With r2SCAN, we obtain for Cu2MgLa8 (C2/m) a reflectance (λ = 450 nm) of 62 %, a reflectance (λ = 550 nm) of 68 %, a reflectance (λ = 633 nm) of 68 % and a reflectance (λ = 650 nm) of 68 %.